Calculated properties

Task: estimate the HSE06 result for La2AlGa (Amm2) (on the lattice of La2AlSi) (remark: without LO-TO splitting).
Answer: highest-frequency Γ mode without LO–TO splitting 295 1/cm

Task: estimate the PBEsol result for NaBaBiWO6 (F-43m) (remark: without LO-TO splitting).
Answer: highest-frequency Γ mode without LO–TO splitting 851 1/cm

Q: What does HISS give for Mg2CdZn2O5 (I-4m2) (remark: without LO-TO splitting)?
A: The highest-frequency Γ mode without LO–TO splitting is 668 1/cm.

Q: What does r2SCAN give for CsPN2 (Fd-3m) (remark: without LO-TO splitting)?
A: The highest-frequency Γ mode without LO–TO splitting is 1170 1/cm.